We ran GGA-PBEsol on CsAcTeSe in R3m (uniaxial ε_[112̄0] = +1%, ε_⊥ = 0) and found that its ε(0) is 12.2. When ordered In₀.₂Ga₀.₈P₀.₄As₀.₆ in R3m (under biaxial strain of +1.2% in the (0001) plane) is calculated with r2SCANh, the atomic volume is 23.1 Å³ per atom.